First-principles data

In4AsP3 (space group P-43m), B-on-P substitution, ordered alloy, chemical potentials referenced to the elemental phases | r2SCAN+rVV10 with HSE06 band edges (remark: not checked against measurements) | defect formation energy E^f for a mid-gap Fermi level: 3.43 eV | most stable charge state with the Fermi level at midgap: -1 e
cubic aluminium phosphide, Na interstitial, atoms exchanged with reservoirs of the pure elements | r2SCAN with HSE06 band edges (remark: a lower state may be missing; not checked against measurements) | defect formation energy E^f for a mid-gap Fermi level: 0.99 eV | most stable charge state with the Fermi level at midgap: 1 e
WO3 (tungsten(VI) oxide) (space group P21/c), F-on-O substitution, Wyckoff site 4e with 2 W neighbors at an average distance of 1.91 Å, chemical potentials set to those of the pure elements | hybrid DFT (HSE06) (remark: not checked against measurements) | defect formation energy E^f for a mid-gap Fermi level: -2.27 eV | most stable charge state with the Fermi level at midgap: 1 e | E_f(q = +1, EF = E_VBM): -3.82 eV | E_f(q = 0, EF = E_VBM): -0.93 eV
wurtzite BeO (space group P63mc), P on Be's site, with the pure elements as reservoirs | hybrid DFT (HSE06) (remark: not checked against measurements) | defect formation energy E^f for a mid-gap Fermi level: 9.17 eV | most stable charge state with the Fermi level at midgap: 1 e | E_f(q = +3, EF = E_VBM): -4.52 eV | E_f(q = +1, EF = E_VBM): 4.38 eV | E_f(q = 0, EF = E_VBM): 10.07 eV | E_f(q = -1, EF = E_VBM): 15.89 eV